Simulation summary

| compound | case | theory | remark | result |
|---|---|---|---|---|
| dissociative attachment process e + InClBr → Cl + InBr⁻ in the gas phase | - | PBE0-D3(BJ)//ωB97X-D3(BJ) | not checked against measurements | 0 K thermochemical limit for the reaction 1.39 eV |
| dissociation of adsorbed N2 into 2 adsorbed N atoms on Ni(111) | - | rev-vdW-DF2 | this method missed its lab check | barrier height from the adsorbed reactant to the transition state 1.95 eV; ETS − E(gas-phase reactant) 1.42 eV |
| amorphous In-Zn oxide (In:Zn = 1:3) | Zn atom (bonded to 4 O; 3.93 Å from the defect) (the higher in shift of 2 such) at an O vacancy holding one H (charge +1; as H on metal; the missing O was bonded to 1 In and 3 Zn; nearest metals Zn at 1.9 Å, Zn at 1.9 Å, Zn at 2.5 Å, In at 2.7 Å and In at 3.3 Å) | r2SCAN | not checked against measurements; a learned potential made the glass; the structure isn't a minimum in HSE06; without the cell's charged background, about 0.2 eV higher per unit of positive charge; with the core hole its sign may differ | Zn 1s BE shift (initial state only) vs. mean Zn BE of the defect-free film 0.22 eV; initial-state contribution to the Zn 1s binding energy shift, referenced to the same atom with no defect present 0.05 eV |
| amorphous mixed oxide of indium, gallium and zinc in the atomic proportions 1:3:6 | Ga atom (bonded to 4 O; 3.97 Å from the defect) at interstitial H (charge -1; as H on metal; nearest metals Zn at 1.6 Å, Zn at 1.7 Å, Ga at 2.3 Å, Zn at 2.8 Å and In at 3.1 Å) | r2SCAN | such values missed their lab check; a learned potential made the glass; usually not the lowest form at this charge | ⁷¹Ga C_Q -17.6 MHz; quadrupolar asymmetry 0.73 |
| polar orthorhombic (Pca21) HfO2 with Y on 6.25% of the cation sites, Sc on 6.25% of the cation sites and compensating vacancies on 3.12% of the O sites | stress-free, one quasi-random Hf28Y2Sc2O62 cell, uniform polarization reversal through the tetragonal structure | r²SCAN+rVV10 | - | average anion displacement relative to the cations 0.493 angstrom; average dynamical charge per anion along the switching path -1.96 e |
| gaseous RuOBr2 | name: dibromooxoruthenium | CCSD(T)//ωB97X-D3(BJ) | not checked against measurements; a ground state's spin is unsure; spin-contaminated | vertical ionization energy 9.37 eV; adiabatic IE 9.36 eV; EA_v 2.68 eV; EA_ad 3.03 eV |
| P substituting for W at the coincidence interface of tetragonal WSi2(110) with Ti-terminated TiN(111) | area per solute 0.71 nm², supercell with 4:9 surface cells, rotation angle 0.2°, in-plane strains in TiN of 1.2% and 0.4% | r2SCAN | this method missed its lab check; an idealized interface, with no sites tried inside the TiN; the conductor would break within itself first | free-surface minus interface segregation energy per solute atom (Rice-Wang, negative = embrittling), with the solute on the TiN fracture surface -2.74 eV; shift in the work of separation per unit interface area due to segregation, for cleavage leaving the solute on TiN -0.62 J m-2 |
| pristine Ru(0001) | reaction [C4H9N]H* + Ru(EtCp)2 → [C4H9N]Ru(EtCp)* + EtCpH (Ru(EtCp)2 = bis(ethylcyclopentadienyl)ruthenium) at a full inhibitor layer of butylamine (bound by BuNH2 → C4H10N* + ½ H2; 2.5 per nm²), supercell area 1.57 nm², p_gas = 10 Pa | transition-state theory on r²SCAN+rVV10 | not checked against measurements; an unconfirmed saddle; with estimated vibrations | log10(A / s⁻¹) for the reaction from the adsorbed state at 250 °C 12.8; decadic logarithm of the rate coefficient in s⁻¹ for reaction out of the adsorbed state at 250 °C -12.4 |
| H/Si(110) at a coverage of one H on every top-layer Si atom | etch step (*Si)(*SiH)SiF2 + HF(g) + NH3(g) → (*SiH)SiF3 + *SiH + NH3(g) (HF breaking the Si-Si back bond, with NH3 as the proton's relay; once the site has reacted with 1 HF), supercell cross-section 1.25 nm² | RPBE//r²SCAN+rVV10 | r2SCAN+rVV10 missed its lab check on barriers | activation barrier (from an intermediate) -0.04 eV; transition-state energy relative to the separated reactants -0.24 eV; backward activation energy Ea,b (adsorbed products as reference) 1.36 eV; effective activation energy Ea,eff (largest rise from any state to any subsequent state, desorption included) 0.28 eV |
| Ga-Zn-O in the amorphous phase (Ga:Zn at. ratio 2:1) | Ga atom (bonded to 4 O; 3.97 Å from the defect) at interstitial H (charge +1; as a hydroxyl; nearest metals Zn at 2.3 Å, Ga at 2.4 Å, Zn at 2.6 Å, Zn at 2.8 Å and Ga at 3.1 Å) | r2SCAN | not checked against measurements; a learned potential made the glass; without the cell's charged background, about 0.2 eV higher per unit of positive charge; with the core hole its sign may differ | Ga 1s BE shift (initial state only) vs. mean Ga BE of the defect-free film 0.08 eV; initial-state contribution to the Ga 1s binding energy shift, referenced to the same atom with no defect present 0.03 eV |
| MoO(CH3) adsorbate on Mo(110) | - | rev-vdW-DF2 | - | Mo–O bond length in the adsorbate 2.16 angstrom |
| gas-phase reaction Ag(dmap) + H2O → Ag(OH) + Hdmap | dmap: 1-dimethylamino-2-propoxo | ωB97M-V//PBE0-D3(BJ) | not checked against measurements; the saddle lies below the separated products; the reactants first form a complex; the barrier from the reactants' complex may be much higher | one-step activation enthalpy at 298 K relative to the separated reactants -63.6 kJ mol⁻¹; single-step activation free energy from separated reactants at 298 K and 1 bar -16 kJ mol⁻¹; single-step activation free energy from separated reactants at 500 K and 1 bar 17 kJ mol⁻¹; single-step activation free energy from separated reactants at 700 K and 1 bar 50 kJ mol⁻¹ |
| In-Zn-O in the amorphous phase (In:Zn at. ratio 1:1) | Zn atom (bonded to 5 O at 1.93 to 2.48 Å), defect-free, melt-quenched sample 3 | LAK on r²SCAN geometries | such values missed their lab check; a learned potential made the glass | ⁶⁷Zn quadrupole coupling C_Q (eQV_zz/h) -22.7 MHz |
| SiH3Cl* dissociation to SiH2Cl* + H* on Ni-terminated δ-Ni2Si(100) (cell axes ordered b < a < c) | - | rev-vdW-DF2 | not checked against measurements | reaction energy for separately adsorbed reactants and products -0.38 eV |
| amorphous InGaZnO4 (a-InGaZnO4) | Ga atom (bonded to 5 O; 3.04 Å from the defect) at an O vacancy holding one H (charge -1; as H on metal; the missing O was bonded to 1 In, 1 Ga and 1 Zn; nearest metals In at 1.5 Å, Ga at 1.6 Å, Ga at 2.6 Å, Ga at 3.5 Å and Ga at 3.6 Å) | LAK on r²SCAN geometries | such values missed their lab check; a learned potential made the glass; the structure isn't a minimum in HSE06; metals trap two of the electrons, and in HSE06 such forms are almost never as stable as charge +1 | ⁷¹Ga C_Q 9.7 MHz |
| amorphous Si3N4 with 4.3 NH2 and 4.3 NH per nm² | etch step (*N)2(*NH)Si(NH2) + H2O(g) → (*N)(*NH)Si(NH2)(OH) + *NH (H2O breaking the Si-N back bond (to *N)), at the Si that starts bonded to N at 1.71, N at 1.71, N at 1.81 and N at 1.85 Å, whose 1.85 Å bond breaks, 1.16 nm² cell | transition-state theory on RPBE//r²SCAN+rVV10 | r2SCAN+rVV10 missed its lab check on barriers; a higher saddle may lie on the way; its edge-sharing tetrahedra may be unusually reactive; one patch of a glass that a learned potential made; one site of one small amorphous model; the surface is metastable, as it has a lower form | log10 of the rate of passage through the TS in s⁻¹ per free site from the gas-phase reactant at 1 Torr and 25 °C -23.1; log10 of the rate of passage through the TS in s⁻¹ per free site from the gas-phase reactant at 1 Torr and 250 °C -12.6; log10 of the rate of passage through the TS in s⁻¹ per free site from the gas-phase reactant at 1 Torr and 600 °C -7.0; log10 of the elementary-step rate constant in s⁻¹ from the adsorbed state at T = 25 °C -14.5 |
| A-type La2O3 | pair made of a vacant O site and a vacant O site, charge -2, spin 1, on the O site with 6 La at a mean 2.73 Å and the O site with 4 La at a mean 2.39 Å, about Cs symmetry, nucleus: La with 6 O at 2.35 to 2.77 Å, 3.74 Å from the atom with the most spin | DD-PBE0 on HSE06 geometries | - | Voronoi atomic spin population ρ 0.112 electrons |
| layered hexagonal (held flat) Al0.67Sc0.33N with Ga on 8.33% of the cation sites | clamped to the wurtzite phase's (0001) plane at +1% biaxial strain, one quasi-random Al28Sc16Ga4N48 cell | PBEsol | not checked against measurements | ΔE vs. wurtzite film 147.1 meV per formula unit |
| C at the metal/ceramic-type coincidence boundary joining Ir(111) to the Si-terminated (111) face of 3C-SiC | area per solute 0.77 nm², supercell with 4:3 surface cells, rotation angle 30°, in-plane strains in SiC of 1.9% and 1.9% | PBEsol | not checked against measurements; an idealized interface, with no sites tried inside the SiC | energy change on moving the solute from an interstitial site in bulk Ir to the most stable segregation site -0.61 eV |
| gas-phase dissociative ionization e⁻ + LaH(OMe)2 → LaH(OMe)⁺ + OCH3 + 2 e⁻ | - | PBE0-D3(BJ)//ωB97X-D3(BJ) | not checked against measurements | 0 K thermochemical limit for the reaction 9.74 eV |
| the aqueous equilibrium [Sb(OH)2(H2O)2]⁺ ⇌ [Sb(OH)3] + H2O + H⁺ | - | ωB97M-V/SMD//B3LYP-D4 with 12 explicit outer waters | this method missed its lab check; the method's mean absolute error on like measurements is 1.6 log units | pK_a at 25 °C 2.5; standard Gibbs free energy change for the reaction at 25 °C 14.2 kJ mol⁻¹ |
| amorphous mixed oxide of indium, gallium and zinc in the atomic proportions 1:3:2 | Ga atom (bonded to 4 O; 3.05 Å from the defect) at an O vacancy (charge 0; the missing O was bonded to 1 Ga and 3 Zn; nearest metals Zn at 1.4 Å, Ga at 1.6 Å, Zn at 2.0 Å, Zn at 2.0 Å and Ga at 3.1 Å) | r2SCAN | not checked against measurements; a learned potential made the glass; with the core hole its sign may differ | Ga 1s BE shift (initial state only) vs. mean Ga BE of the defect-free film 0.10 eV; initial-state contribution to the Ga 1s binding energy shift, referenced to the same atom with no defect present 0.23 eV |
| amorphous mixed oxide of indium, gallium and zinc in the atomic proportions 5:1:3 | Ga atom (bonded to 5 O; to 4 O without the defect; 3.51 Å from the defect) at interstitial H (charge -1; as a hydroxyl; nearest metals In at 2.5 Å, In at 2.6 Å, In at 2.6 Å, In at 2.7 Å and Zn at 3.4 Å) | HSE06 on r²SCAN geometries | such values missed their lab check; a learned potential made the glass; it may ionize in a larger cell; metals trap two of the electrons, and in HSE06 such forms are almost never as stable as charge +1; includes a lasting rearrangement of the glass | ⁷¹Ga C_Q -8.2 MHz |
| gas-phase dissociative electron attachment e⁻ + Nb(NtBu)F → Nb(NtBu)⁻ + F | - | PBE0-D3(BJ)//ωB97X-D3(BJ) | not checked against measurements | 0 K thermochemical limit for the reaction 5.10 eV |